Calculations on an O atom (bonded to 2 In, 1 Ga and 1 Zn; 3.94 Å from the defect) at an O vacancy holding two H (charge +2; as one H on metal and a hydroxyl; the missing O was bonded to 2 In and 1 Zn; nearest metals In at 2.1 Å, In at 2.1 Å, Zn at 2.6 Å, Zn at 3.6 Å and Zn at 3.6 Å) in low-density non-crystalline InGaZnO4 (mass density 5.53 g/cm³) with HSE06 on r2SCAN geometries (remark: such values missed their lab check; a learned potential made the glass; the sign means little, as η is near 1) yield a C_Q (e²qQ/h) of ¹⁷O of -2.75 MHz.
With HSE06 on r2SCAN geometries, we obtain for an O atom (bonded to 4 In; 2.91 Å from the defect) at an O vacancy holding one H (charge -1; as H on metal; the missing O was bonded to 3 In and 1 Zn; nearest metals Zn at 1.8 Å, In at 2.2 Å, In at 2.7 Å, In at 2.8 Å and In at 3.4 Å) in amorphous InGaZnO_x (In/Ga/Zn molar ratio 2/1/1) (remark: such values missed their lab check; a learned potential made the glass; it may ionize in a larger cell; metals trap two of the electrons, and in HSE06 such forms are almost never as stable as charge +1) a C_Q (e²qQ/h) of ¹⁷O of 2.61 MHz.
Calculations on an O atom (of a hydroxyl; neighbours Zn at 2.00 Å (which has 4 O), Zn at 2.12 Å (5 O), Zn at 2.19 Å (5 O); H at 0.990 Å; 0.99 Å from the defect) at interstitial H (charge +1; as a hydroxyl; nearest metals Zn at 2.4 Å, Zn at 2.5 Å, Zn at 2.6 Å, Zn at 2.8 Å and Zn at 2.9 Å) in amorphous InGaZnO_x (In/Ga/Zn molar ratio 1/3/6) with DFT-r2SCAN (remark: such values missed their lab check; a learned potential made the glass; includes a lasting rearrangement of the glass) yield a C_Q (e²qQ/h) of ¹⁷O of -4.41 MHz and an asymmetry parameter η of the electric field gradient tensor of 0.04.
With HSE06 on r2SCAN geometries, we obtain for an O atom (bonded to 2 Ga and 1 Zn at 1.82 to 1.92 Å) in amorphous InGaZnO_x (In/Ga/Zn molar ratio 1/3/2) (sample 5, generated by quenching, no defect introduced) (remark: such values missed their lab check; a learned potential made the glass) a C_Q (e²qQ/h) of ¹⁷O of 4.85 MHz.
Calculations on an O atom (bonded to 2 Ga and 1 Zn; 3.53 Å from the defect) at an O vacancy holding two H (charge +2; as one H on metal and a hydroxyl; the missing O was bonded to 3 Ga; nearest metals Ga at 1.6 Å, Ga at 2.0 Å, Ga at 2.7 Å, Ga at 3.4 Å and Ga at 3.4 Å) in amorphous ternary oxide containing gallium and zinc in a mole ratio of 2 to 1 with HSE06 on r2SCAN geometries (remark: such values missed their lab check; a learned potential made the glass; includes a lasting rearrangement of the glass) yield a C_Q (e²qQ/h) of ¹⁷O of 4.64 MHz.
Calculations on an O atom (bonded to 4 In; 3.46 Å from the defect) at interstitial H (charge -1; as a hydroxyl; nearest metals Zn at 2.4 Å, Zn at 2.4 Å, In at 2.7 Å, In at 2.7 Å and Ga at 2.7 Å) in amorphous In-Ga-Zn oxide (In:Ga:Zn = 5:1:3) with LAK on r2SCAN geometries (remark: such values missed their lab check; a learned potential made the glass; it may ionize in a larger cell; metals trap two of the electrons, and in HSE06 such forms are almost never as stable as charge +1) yield a C_Q (e²qQ/h) of ¹⁷O of 2.55 MHz.
Calculations on an O atom (bonded to 1 Ga and 2 Zn; to 1 In, 1 Ga and 2 Zn without the defect; 2.75 Å from the defect) at an O vacancy holding one H (charge +1; as H on metal; the missing O was bonded to 3 In and 1 Zn; nearest metals Zn at 1.9 Å, In at 2.2 Å, In at 2.3 Å, In at 2.7 Å and Zn at 3.6 Å) in amorphous In-Ga-Zn oxide (In:Ga:Zn = 1:1:2) with LAK on r2SCAN geometries (remark: such values missed their lab check; a learned potential made the glass; includes a lasting rearrangement of the glass) yield a C_Q (e²qQ/h) of ¹⁷O of 2.42 MHz.
With HSE06 on r2SCAN geometries, we obtain for an O atom (bonded to 3 In; to 4 In without the defect; 3.20 Å from the defect) at interstitial H (charge -1; as H on metal; nearest metals In at 1.9 Å, In at 2.0 Å, In at 2.7 Å, In at 2.9 Å and In at 3.4 Å) in amorphous ternary oxide containing indium and zinc in a mole ratio of 5 to 1 (remark: such values missed their lab check; a learned potential made the glass; usually not the lowest form at this charge; includes a lasting rearrangement of the glass) a C_Q (e²qQ/h) of ¹⁷O of 4.04 MHz.
Calculations on an O atom (bonded to 3 Ga and 1 Zn; to 2 Ga and 1 Zn without the defect; 3.55 Å from the defect) at interstitial H (charge -1; as a hydroxyl; nearest metals Ga at 2.3 Å, Ga at 2.4 Å, Ga at 2.4 Å, Ga at 2.9 Å and Ga at 3.0 Å) in amorphous ternary oxide containing gallium and zinc in a mole ratio of 5 to 1 with HSE06 on r2SCAN geometries (remark: such values missed their lab check; a learned potential made the glass; metals trap two of the electrons, and in HSE06 such forms are almost never as stable as charge +1) yield a C_Q (e²qQ/h) of ¹⁷O of 2.35 MHz.
Calculations on an O atom (neighbours Zn at 1.93 Å (which has 4 O), Zn at 1.94 Å (4 O), Zn at 1.97 Å (4 O), Zn at 1.97 Å (4 O); 2.82 Å from the defect) at an O vacancy (charge 0; the missing O was bonded to 1 In and 3 Zn; nearest metals Zn at 1.7 Å, In at 1.9 Å, Zn at 2.1 Å, Zn at 2.4 Å and Zn at 3.2 Å) in amorphous ternary oxide containing indium and zinc in a mole ratio of 1 to 3 with DFT-r2SCAN (remark: such values missed their lab check; a learned potential made the glass; it may ionize in a larger cell; the sign means little, as η is near 1) yield a C_Q (e²qQ/h) of ¹⁷O of -2.54 MHz and an asymmetry parameter η of the electric field gradient tensor of 0.92.
Calculations on an O atom (bonded to 1 In and 2 Ga; 3.15 Å from the defect) at interstitial H (charge -1; as a hydroxyl; nearest metals Zn at 2.3 Å, Ga at 2.4 Å, Ga at 2.4 Å, In at 2.8 Å and In at 2.9 Å) in amorphous InGaZnO_x (In/Ga/Zn molar ratio 2/2/1) with DFT-r2SCAN (remark: such values missed their lab check; a learned potential made the glass; it may ionize in a larger cell; metals trap two of the electrons, and in HSE06 such forms are almost never as stable as charge +1) yield a C_Q (e²qQ/h) of ¹⁷O of 5.48 MHz and an asymmetry parameter η of the electric field gradient tensor of 0.23.
Calculations on an O atom (bonded to 4 In; 2.31 Å from the defect) at interstitial H (charge +1; as a hydroxyl; nearest metals In at 2.5 Å, In at 2.6 Å, In at 2.8 Å, Ga at 3.1 Å and In at 3.1 Å) in amorphous In-Ga-Zn oxide (In:Ga:Zn = 4:1:1) with DFT-r2SCAN (remark: such values missed their lab check; a learned potential made the glass) yield a C_Q (e²qQ/h) of ¹⁷O of 1.57 MHz and an asymmetry parameter η of the electric field gradient tensor of 0.57.